DFT results

- Ni_2 adsorbed on O-for-N substituted TiN(111) (the next N layer fully replaced by O), unreacted adsorbed state: r2SCAN+rVV10 (remark: this method missed its lab check; rests on an intact structure that is metastable against reacting with the surface; an idealized termination) energy of the heaped or upright form less the flat-lying form 0.51 eV